[transition-state theory on optB88-vdW//r2SCAN+rVV10] monoclinic HfO2(001) after amination to coverages of 3.8 nm⁻² bridging NH2 and 3.8 nm⁻² bridging OH, reaction [C6H6N]* + HfCl4 → Cl* + [C6H6N]HfCl3 at a full inhibitor layer of aniline (bound by aniline + NH2* → C6H6N* + NH3; 3.8 per nm²), surface cell area 1.06 nm², p = 10 Pa (remark: not checked against measurements; in the adsorbed product the ligand only bridges to the surface; no saddle was found; the products lie above the transition state; the slab has a lower form; with estimated vibrations): log10 of the site-normalised net rate (s⁻¹) at 150 °C, parallel reactions not considered = -8.4, log10 of the site-normalised net rate (s⁻¹) at 250 °C, parallel reactions not considered = -5.8, log10 of the site-normalised net rate (s⁻¹) at 350 °C, parallel reactions not considered = -4.0
[transition-state theory on ωB97M-V//r2SCAN+rVV10] amorphous SiO2 with 4.1 OH per nm², HfCl4 adsorbed on a full inhibitor layer of octylphosphonic acid (bound by OctPO3H2 + OH* → PC8H18O3* + H2O; 4.1 per nm²), less one molecule per cell,, 1.45 nm² cell (remark: not checked against measurements; it binds more strongly between the inhibitors; one patch of a glass that a learned potential made; rates may be too high at low temperature; the reference layer relaxed to a lower form; the slab has a lower form; with estimated vibrations): molecular desorption activation energy from the local Arrhenius slope at 250 °C = 0.57 eV, log10(k_des/s⁻¹) for molecular desorption at 150 °C = 9.6, log10(k_des/s⁻¹) for molecular desorption at 250 °C = 10.9, log10(k_des/s⁻¹) for molecular desorption at 350 °C = 11.8
[transition-state theory on r2SCAN+rVV10] (0001)-oriented Ru with a (2×2) superstructure of hcp-bound O (one O per four surface Ru atoms), bis(ethylcyclopentadienyl)ruthenium adsorbed on a full inhibitor layer of (dimethylamino)trimethylsilane (bound by SiMe3(NMe2) → SiC3H9* + C2H6N*; 1.1 per nm²), surface cell area 1.76 nm², p = 10 Pa (remark: not checked against measurements; with estimated vibrations): log10(equilibrium coverage) of the molecularly adsorbed species at 250 °C, as a fraction of sites and with reactions neglected = -5.6
[r2SCAN+rVV10] bare TiN(100) surface, tris(methylcyclopentadienyl)yttrium adsorbed, 1.16 nm² surface unit cell: shortest carbon–titanium distance, from the molecule to the surface = 2.69 Å, maximum relative elongation of the molecule's Y–C bonds on adsorption = 3 %, net QTAIM (Bader) charge of the adsorbed species = -0.08 e